First-principles data

crystal, space group, theory, result
simple cubic Ge, -, DFT-PBEsol, density of states within about 0.4 eV of the Fermi level 0.463 states/eV per atom
tetragonal CaO₈SrW₂, "I4̄, #82", DFT-PBE, lattice constant a 5.394 Å; lattice constant c 11.79 Å; density 6.033 g/cm³; mean distance to the nearest neighbour 1.922 Å; mean distance from W to its 4 nearest neighbours 1.799 Å